Simulation summary

O-doped wurtzite Al0.75Sc0.25N with O on 6.25% of anion sites and charge-compensating vacancies on 2.08% of cation sites, (0001) layer under equibiaxial strain of -3%, one Al35Sc12N45O3 special quasi-random cell, domain-wall-free polarity inversion through the h-BN-like layered structure | r2SCAN+rVV10 (remark: this method missed its lab check; real films switch at far lower fields) | homogeneous-switching coercive field from the path's steepest slope, forward 40.5 MV/cm | intrinsic coercive field from the maximum slope of the switching path, backward 40.5 MV/cm